DFT results

1. Cu(111) (clean surface), C atom (bonded to 2 H, C and Si) of intact adsorbed Si(nPr)(OMe)3, coverage 0.67 per nm²: r2SCAN ΔSCF on r2SCAN+rVV10 geometries (remark: its lab check passed, but had no case like this; the hole is probably overscreened in this small cell) core-level C 1s binding energy (from the Fermi level, calibrated to one measured line) 284.98 eV